## non-crystalline In-Ga oxide of metal composition In:Ga = 1:2, O atom (bonded to 1 In and 2 Ga; 3.46 Å from the defect) at an O vacancy holding two H (charge +2; as one H on metal and a hydroxyl; the missing O was bonded to 3 Ga; nearest metals Ga at 1.8 Å, Ga at 2.3 Å, Ga at 2.7 Å, Ga at 3.0 Å and Ga at 3.0 Å)
HSE06 on r2SCAN geometries results
remark: such values missed their lab check; a learned potential made the glass
¹⁷O quadrupolar coupling constant C_Q: 4.46 MHz

## OH-terminated α-cristobalite SiO₂(101) bearing 4.9 single Si–OH groups per square nanometer, Cl atom (bonded to W; one of 2 alike) of intact adsorbed WO2Cl2, coverage 0.61 per nm²
r2SCAN ΔSCF on r2SCAN+rVV10 geometries results
remark: not checked against measurements
Cl 2p3/2 BE shift (reference: Cl attached to W in WO₂Cl₂ vapor): -1.19 eV
initial-state contribution to the Cl 2p3/2 core-level shift relative to Cl bonded to W in gas-phase WO₂Cl₂: -0.39 eV
final-state contribution to the Cl 2p3/2 core-level shift relative to Cl bonded to W in gas-phase WO₂Cl₂: -0.80 eV

## isolated S atom adsorbed on the basal plane of single-layer 1T-PtSe₂
GGA-PBEsol results
remark: the same calculation in r2SCAN+rVV10 missed its lab check on barriers
lowest hopping diffusion barrier: 0.689 eV

## non-crystalline In-Ga oxide of metal composition In:Ga = 1:5, Ga atom (neighbours O at 1.81, 1.88 and 2.00 Å; nearest metal Ga at 2.81 Å; 3.19 Å from the defect) with the most spin in its sphere at an O vacancy holding one H (charge 0; as H on metal; the missing O was bonded to 3 Ga; nearest metals Ga at 2.1 Å, Ga at 2.3 Å, Ga at 2.5 Å, Ga at 3.2 Å and In at 3.4 Å)
HSE06 on r2SCAN geometries results
remark: not checked against measurements; a learned potential made the glass; this method's Ga and In couplings were 30 to 70% too small in two measured radicals; the isotropic part lacks core polarization; this form is never the stable one in HSE06
a_iso for ⁶⁹Ga: 2750 MHz
smallest-magnitude principal value of the ⁶⁹Ga hyperfine tensor: 2677 MHz
principal ⁶⁹Ga hyperfine coupling constant of intermediate magnitude: 2680 MHz
largest-magnitude principal component of the gallium-69 hyperfine interaction: 2893 MHz

## TiN/Al₀.₆₇Sc₀.₃₃N/TiN stack in short circuit ((0001)-oriented wurtzite film, Ti-terminated (111) electrodes), 8 cation planes thick, ordered alloy with zigzag chains of the rarer cation, rock-salt TiN strained to fit the film, abrupt single-domain model, with 1/3 H added for each outermost cation at its top interface, polarized away from the top interface
PBEsol with a finer k-mesh on r2SCAN+rVV10 geometries results
remark: the same calculation in HSE06 missed its lab check; the electrode is strained by up to 5.6%
electron injection barrier at the electrode from which the polarization points away: 0.57 eV
electron barrier height for polarization directed toward the interface: 1.52 eV
hole Schottky barrier height with polarization pointing away from the interface: 2.36 eV
Φp (P pointing toward the interface): 1.42 eV

## stepped Rh(211) with one top-plane Rh atom replaced by Nb
r2SCAN+rVV10 on rescaled rev-vdW-DF2 geometries results
remark: the same calculation in rev-vdW-DF2 missed its lab check on pure metals; the slab may have a lower magnetic state
E_sub (Nb replacing Rh, solid Nb and Rh as references): -1.50 eV
ΔE_seg (this site minus the equivalent site at 4.5 Å depth): 0.25 eV

## the reaction N2O* → N2* + O* on Ru(0001) precovered with 1.9 (MeCp) per nm², 1.59 nm² cell
RPBE//rev-vdW-DF2 results
energy barrier for the surface reaction from the adsorbed initial state: 0.13 eV
reverse activation barrier from the separately adsorbed products: 3.04 eV
transition-state energy relative to the gas-phase reactant: -0.09 eV

## clean Si₀.₂₅Ge₀.₇₅(001)-2×1, band of the rock of SiH2 bonded to C and Si (mixed with the motion of the slab's own bonds; one mode per cell) at the reacting site after the step SiH3CH3(g) → SiH2CH3* + H* (at the two atoms of one dimer (bare Si and bare Si)), 2.5 nm² cell
r2SCAN+rVV10 results
remark: the product may have lower forms
relative contribution of the named vibration to the band: 54 %

## amorphous In-Ga-Zn oxide (In:Ga:Zn = 1:3:2), Ga atom (neighbours O at 1.80, 1.83 and 1.90 Å; H at 1.67 Å; nearest metal Ga at 3.15 Å; 1.67 Å from the defect) at an O vacancy holding one H (charge 0; as H on metal; the missing O was bonded to 2 Ga and 1 Zn; nearest metals Ga at 2.0 Å, Zn at 2.0 Å, Ga at 2.1 Å, Ga at 3.4 Å and Zn at 3.9 Å)
HSE06 on r2SCAN geometries results
remark: a learned potential made the glass; this form is never the stable one in HSE06
s-orbital spin population in the atom's PAW sphere: 0.007 electrons
p-electron spin moment of the atom within its PAW sphere: 0.010 electrons
spin-up minus spin-down d occupation in the atom's PAW sphere: 0.003 electrons

## α-SnO (space group P4/nmm), interstitial As
DD-RSH-CAM results
remark: an unsure finite-size correction; a lower state may be missing; the host's gap may be too wide; this method missed its lab check
(-1/0) CTL above the VBM: 0.21 eV

## non-crystalline In-Ga oxide of metal composition In:Ga = 3:1, O atom (bonded to 1 In and 2 Ga; 1.92 Å from the defect) at interstitial H (charge +1; as a hydroxyl; nearest metals Ga at 2.2 Å, In at 2.6 Å, In at 2.6 Å, In at 2.7 Å and In at 2.7 Å)
LAK on r2SCAN geometries results
remark: such values missed their lab check; a learned potential made the glass
¹⁷O quadrupolar coupling constant C_Q: 4.49 MHz

## hydroxylated monoclinic ZrO2(-111), with 4.5 bridging OH per nm², Ti atom (in Cl3Ti; bonded to 3 Cl, and to 2 O of the surface) of the adsorbed product of the step O-H* + TiCl4 → O-TiCl3* + HCl, coverage 0.75 per nm²
r2SCAN on r2SCAN+rVV10 geometries results
remark: the product may have lower forms; less sure, as electrons probably drifted into a level that the hole pulls down
Ti Bader charge (core-hole state, incl. hole charge): 1.87 e
Bader electrons gained by the adsorbate upon core-hole creation (overestimates the charge transfer): 0.64

## product complex of the gas-phase protolysis Ru(CH2CHCH2)2(cod) + HI → Ru(CH2CHCH2)(cod)I + CH3CHCH2, singlet; cod: 1,5-cyclooctadiene
PW6B95-D3(BJ)//ωB97X-D3(BJ) results
remark: not checked against measurements
relative enthalpy ΔH at 298 K (isolated reactants taken as zero): -94.3 kJ mol⁻¹

## amorphous In-Ga-Zn-O (In:Ga:Zn = 3:1:1), In atom (with a share of the trapped electrons; neighbours O at 2.01, 2.15, 2.17 and 2.36 Å; nearest metal Ga at 2.63 Å; 1.63 Å from the defect) at an O vacancy with one H 4.0 Å away (charge -1; as H on metal; the missing O was bonded to 2 In and 2 Zn; the metals nearest to the vacant site are Ga at 1.6 Å, In at 1.6 Å, Zn at 2.1 Å, Ga at 3.2 Å and Zn at 3.4 Å)
HSE06 on r2SCAN geometries results
remark: such values missed their lab check, which had only other elements; a learned potential made the glass; it may ionize in a larger cell; metals trap two of the electrons, and in HSE06 such forms are almost never as stable as charge +1
quadrupole coupling constant C_Q of ¹¹⁵In: 216 MHz
η (EFG): 0.57

## single N atom on free-standing 1L h-BN with a single B vacancy rimmed by 3 substitutional O atoms, at the transition state for passing through
HSE06-D3(BJ) on r2SCAN+rVV10 geometries results
remark: the highest hop lies on one face, not in the crossing; the top is a crossing of two spin states, not a saddle; changing places with one of the sheet's atoms may be far easier
total magnetic moment μ_tot (spin contribution): 1 μB
largest antiparallel local magnetic moment (magnitude, within the PAW sphere): 0.20 μB
magnitude of the largest atomic moment in its PAW sphere: 0.91 μB
calculated Γ-point energy gap Eg in a supercell with 71 sheet atoms: 1.92 eV

## Si(OEt)4 adsorbed on Si0.5Ge0.5(100), with OH on each dimer's Si and H on its Ge, on alternate sides of the row, coverage 0.82 per nm², intact
RPBE-D3//r2SCAN+rVV10 results
remark: not checked against measurements; one random arrangement of the alloy
binding energy to the surface (negative if bound): -0.95 eV